Calculations on the hcp Ru(0001) / R-3m CaSi2(11-20) junction (listed from the bottom up, matched at 32:3 surface cells, strained by up to 1.1%, each crystal's close-packed rows turned from the last one's by 16°) with PBEsol + Landauer transport (remark: the same calculation in r2SCAN missed its lab check on sharp joins of pure metals; an idealized interface; a lower structure may exist) yield an areal resistance of 4.02 fΩ m², an average reflection probability R for electrons incident from the lower Ru side of 90.9 %, an average electron reflection probability on incidence from the upper CaSi₂ of 30.4 % and a Landauer conductance per unit area of 0.1509 ×10¹⁵ S/m².
Calculations on an O atom (bonded to 1 In, 1 Ga and 2 Zn; 3.28 Å from the defect) at an O vacancy (charge 0; the missing O was bonded to 1 In, 1 Ga and 1 Zn; nearest metals Ga at 1.4 Å, Zn at 1.5 Å, In at 2.8 Å, Ga at 3.3 Å and Zn at 3.5 Å) in non-crystalline In–Ga–Zn oxide with [In]:[Ga]:[Zn] = 1:1:4 with DFT-r2SCAN (remark: such values missed their lab check; a learned potential made the glass) yield a ¹⁷O quadrupole coupling constant (C_Q) of -3.55 MHz and an asymmetry parameter η of the electric field gradient tensor of 0.32.
With r2SCAN on r2SCAN+rVV10 geometries, we obtain for a Si atom (bonded to 3 H and N; Si-N 1.73 Å; one of 2 alike) of intact adsorbed trisilylamine on Mo(110)-(2×1) with 0.5 ML of O in threefold hollow sites (coverage 0.89 per nm²) (remark: at best metastable, as a reacted form is lower) an atoms-in-molecules (AIM) charge on Si in the ground state of 2.72 e, an atoms-in-molecules (AIM) charge on Si with the core vacancy present and its charge counted of 1.85 e, an adsorbate's uptake of Bader electrons in response to core ionisation (overstates the charge transfer) of 0.54 and an initial-state Si 2p3/2 CLS range over like atoms (max − min) of 0.12 eV.
Calculations on an In atom (bonded to 5 O; to 6 O without the defect; 2.66 Å from the defect) at an O vacancy (charge 0; the missing O was bonded to 3 In and 1 Zn; nearest metals In at 1.7 Å, In at 1.8 Å, In at 2.7 Å, Zn at 2.7 Å and In at 3.6 Å) in non-crystalline In–Ga–Zn oxide with [In]:[Ga]:[Zn] = 5:1:3 with LAK on r2SCAN geometries (remark: such values missed their lab check, which had only other elements; a learned potential made the glass; the sign means little, as η is near 1) yield a ¹¹⁵In NQCC (C_Q) of -177 MHz.
Calculations on a near-interface Ga dangling bond backed by three N, SiO₂ on the polar faces of GaN (0.7 Å into the GaN from interface 1, the Ga face, (0001), of GaN against SiO2, total charge 0, reaction: Ga• + H2O → Ga-OH + H) with r2SCAN+rVV10 (remark: one path at one site in one model; the released atom ends up bonded, not free; more than one step, with one saddle converged; not checked against measurements) yield a barrier for the forward reaction of 1.68 eV.
Calculations on the gas-phase dissociative electron attachment e⁻ + RuI4 → RuI3 + I⁻ with PBE0-D3(BJ)//ωB97X-D3(BJ) (remark: not checked against measurements; the double hybrid and the other functionals disagree) yield a thermochemical threshold at 0 K of -1.22 eV.
With LC-ωPBE-D3(BJ)/SMD//B3LYP-D4, we obtain for the oxidation of the Ge–Si bond in the SiGe cluster model Ge(SiH₃)(OH)₂-SiH₃ by HO₂⁻ in water (1 further explicit water, etchant at 1 mol/L, multistep oxidation) (remark: this method missed its lab check; with so few waters the separated reactants lie too high, so the etchant seems too reactive; ωB97M-V's barriers for Ge and SiGe are far above those from measured etch rates) a Gibbs free energy barrier at 25 °C (largest rise from the reactants or any preceding minimum) of 49.9 kJ/mol and a log10 k (Eyring, per bond, k in s⁻¹, 25 °C, 1 M etchant) of 4.0.
With HSE06 on r2SCAN geometries, we obtain for a Ga atom (bonded to 4 O; 3.42 Å from the defect) at interstitial H (charge -1; as H on metal; nearest metals In at 1.8 Å, In at 1.9 Å, Ga at 3.1 Å, In at 3.2 Å and In at 3.4 Å) in amorphous In-Ga oxide (In:Ga = 3:1) (remark: such values missed their lab check; a learned potential made the glass; usually not the lowest form at this charge; includes a lasting rearrangement of the glass) a C_Q(⁷¹Ga) of 14.9 MHz.
With DFT-r2SCAN, we obtain for wurtzite Al0.75Sc0.25N with Y on 8.33% of the cation sites ((0001) film at -3% biaxial strain, one quasi-random Al32Sc12Y4N48 cell, single domain) (remark: the same calculation in r2SCAN+rVV10 missed its lab check) a piezoelectric modulus d33,f of a laterally clamped film along the surface normal of 5.45 pm/V.
Calculations on the reaction OH* + HexSH → C6H13S* + H2O (HexSH = hexanethiol) on methylated a-SiO₂ representing SiOCH, with surface densities of 2.8 nm⁻² for Si-CH₃ and 1.4 nm⁻² for OH (1.45 nm² cell) with r2SCAN+rVV10 (remark: one patch of a glass that a learned potential made; the slab may have a lower form) yield a H–O separation at the saddle point for the bond that forms of 1.11 Å, a Si–S separation at the saddle point for the bond that forms of 2.39 Å, a dTS(S–H) of the bond cleaved in the reaction of 1.77 Å, a dTS(Si–O) of the bond cleaved in the reaction of 1.81 Å, a lower bound on the imaginary frequency along the reaction coordinate at the transition state of 557 1/cm and a ZPE correction to ETS (reference: separated reactants) of -0.01 eV.
With r2SCAN ΔSCF on r2SCAN+rVV10 geometries, we obtain for a surface Cu atom (bonded to 12 Cu; 3.4 Å below the surface's top heavy atom; one of 16 alike) of Cu(100), with half a layer of Cl in fourfold hollows (c(2×2)) a Cu 2p3/2 core-level binding energy relative to EF (calibrated against one experimental peak) of 932.73 eV, a Cu 2p3/2 binding energy shift relative to the substrate peak of -0.07 eV, a Cu 2p3/2 BE shift from the substrate line (initial-state part only) of -0.08 eV and a core-hole screening contribution to the Cu 2p3/2 BE shift relative to the substrate signal of 0.01 eV.
With transition-state theory on HSE06-D3(BJ)//r2SCAN+rVV10, we obtain for the reaction [C2H3O2]* + HfCl4 → Cl* + [C2H3O2]HfCl3 at a full inhibitor layer of acetic acid (bound by AcOH + OH* → C2H3O2* + H2O; 3.4 per nm²), less one molecule per cell, on model native oxide of W: a-WO₃, 4.1 OH nm⁻² (1.46 nm² cell, gas at 10 Pa) (remark: not checked against measurements; a structure isn't fully relaxed; from a constrained structure, not a true saddle; one patch of a glass that a learned potential made; with estimated vibrations) a log10 of the forward rate constant from the adsorbed state (s⁻¹) at 250 °C of -1.1.
With harmonic transition-state theory on RPBE//rev-vdW-DF2, we obtain for the reaction MoBr4* + SiH3* → MoBr3* + SiH3Br* on Si-terminated tetragonal MoSi2(112) (remark: only an estimate, as no saddle converged) a log10 k_fwd (s⁻¹ per site, unit coverages) at 200 °C of 5.7, a log10 k_fwd (s⁻¹ per site, unit coverages) at 300 °C of 6.6, a log10 k_fwd (s⁻¹ per site, unit coverages) at 400 °C of 7.2 and a base-10 logarithm of the per-site reverse rate constant in s⁻¹ at 300 °C and unit coverages of -1.4.
With r2SCAN+rVV10, we obtain for a surface Ru atom (bonded to 9 Ru, and to C and Si of the adsorbate; 0.2 Å above the adsorbate-free surface's top heavy atom) beside reacted SiMe3(NHSiMe3) (split into C5H16NSi2 (on Ru) and CH3 (on Ru)) on clean Ru(0001) (coverage 0.99 per nm²) (remark: other products may be lower) a shortest Ru–Ru bond length of 2.65 Å, a d_max(Ru–Ru) of 2.80 Å, a r(Ru_surf–C_ads) of 2.18 Å and a r(Ru_surf–Si_ads) of 2.44 Å.
Calculations on the coherent interface of C54 TiSi2(001) with O-terminated α-quartz SiO2(0001) (matched at 1:1 surface cells, rotated by 0.1°, SiO2 strained by -2.9% and -3.4%, with a the shortest axis and c the longest) with DFT-PBEsol (remark: not checked against measurements; an idealized interface; the partner is strained, as a thick film wouldn't be; the bare oxygen-rich face may have a lower form) yield a work of cleaving inside the TiSi₂, leaving its interfacial layer attached of 3.63 J/m².
With DFT-HSE06, we obtain for a carbon substitutional on oxygen (C_O) in m-ZrO₂ (charge +3, spin 1/2, on the O site with 3 Zr at a mean 2.09 Å, about C1 symmetry, nucleus: Zr with 6 O at 2.03 to 2.32 Å and 1 C at 2.48 Å, 2.48 Å from the atom with the most spin) (remark: the isotropic part is numerically unsure by about 3 MHz; the isotropic part lacks core polarization) a ⁹¹Zr isotropic hyperfine coupling constant of -40.4 MHz.
With DFT-PBEsol, we obtain for a tantalum substitutional on gallium (Ta_Ga) in rhombohedral Ga1 In1 O4 Zn1 in R3m, #160 (ordered model, charge +2) (remark: its small supercell probably lowers the symmetry) a Ta-O bond length (3 nearest O atoms) of 1.89 Å, a harmonic tantalum–oxygen stretch constant for the 3 closest oxygen atoms of 20.7 eV/Å², a d(Ta–O) for the 4th–5th nearest O atoms of 1.98 Å and a bond-stretching force constant k between Ta and its 4th through 5th closest O atoms of 9.4 eV/Å².
With ωB97X-D3(BJ), we obtain for gaseous HfCl2(NH3)⁺ (doublet, cation of: amminedichlorohafnium) a Hirshfeld charge on Hf of 0.77 e, a per-atom Cl Hirshfeld charge of -0.10 e, a Hirshfeld charge on the NH3 ligand of 0.42 e, a Hirshfeld spin on Hf of 0.95, a Hirshfeld spin on each Cl of 0.01 and a spin population on the ammine ligand from Hirshfeld analysis of 0.03.
With HSE06-D3(BJ)//r2SCAN+rVV10 with a ωB97M-V cluster correction, we obtain for the etch step (*Si)GeHCl2 → *SiH + GeCl2(g) (GeCl2 leaving) on (111) surface of silicon with every outermost atom terminated by a single hydrogen atom (1.15 nm² cell) (remark: r2SCAN+rVV10 missed its lab check on barriers) an E_act of 1.71 eV and a reverse activation energy relative to the adsorbed products of 1.21 eV.
With DFT-r2SCAN, we obtain for an O atom (bonded to 1 In, 1 Ga and 1 Zn; 3.79 Å from the defect) at interstitial H (charge -1; as H on metal; nearest metals Ga at 1.6 Å, Ga at 2.0 Å, Zn at 2.6 Å, Zn at 3.1 Å and In at 3.3 Å) in non-crystalline In–Ga–Zn oxide with [In]:[Ga]:[Zn] = 2:1:3 (remark: such values missed their lab check; a learned potential made the glass; usually not the lowest form at this charge) a ¹⁷O quadrupole coupling constant (C_Q) of 4.77 MHz and an asymmetry parameter η of the electric field gradient tensor of 0.37.
With DFT-HSE06, we obtain for interstitial Si inside the layer in free-standing monolayer 2H-WSe2 (remark: the same atoms are lower as another defect; not checked against measurements) a binding energy of the free neutral atom to the sheet (positive if bound) of 0.83 eV.
Calculations on an N atom (bonded to 1 H at 1.05 Å and 3 Si at 1.84 to 1.89 Å; bonded to the added H; 0.1 Å into the amorphous Si4O5N2 from the interface) at interstitial H (charge +1; at the interface) in a stack of Si4O5N2 on Si(001) with r2SCAN ΔSCF on HSE06 geometries (remark: atoms' shifts narrowly missed their lab check; one small model of the interface) yield a ΔBE (N 1s, same atom, with defect minus without) of 2.35 eV.
Calculations on the reaction Al-O + H2O → Al-OH + H-O of one molecule with one Al-O bond in Al₂O₃ (amorphous) (at one 1.78 Å bond picked as typical, with the attacked Al bonded to 5 O, and the leaving O to 3 Al at angles of 129° and 136° to the bond) with rev-vdW-DF2 on r2SCAN+rVV10 geometries (remark: barely checked against measurements; a learned potential made the glass; other bonds change too; probably about 0.2 eV too low, to judge by coupled cluster on molecules; the search is unsure in glasses with a metal; includes the molecule's move from another atom, where it may react more easily; the attacked bond doesn't fully break; a higher saddle may lie on the way) yield an energy barrier relative to the most stable pre-reaction complex at the bond of 1.65 eV.
Calculations on a single Mo interstitial in silicon-rich amorphous SiN:H with 13% H content (charge +3, Fermi level at mid-gap, mean over cells' lowest sites) with DFT-r2SCAN (remark: not checked against measurements; the glass is a bond-switching model; charge or spin leaves the guest in some cells; an electronic state is unsure) yield a solution energy relative to bulk Mo of 5.59 eV and an insertion energy relative to an isolated Mo atom of -0.02 eV.